| Crystal | Space group | Case | Theory | Result |
|---|---|---|---|---|
| InGaS2Se | Cmc21, orthorhombic | -2.25% strain along [010], no Poisson relaxation | rVV10 | calculated lowest direct bandgap 1.064 eV |
| lithium magnesium nitride | Pnma, orthorhombic | - | PET-OMAD-S+D3(BJ) (machine-learned potential) | average volume per atom 10.0 Å³/atom |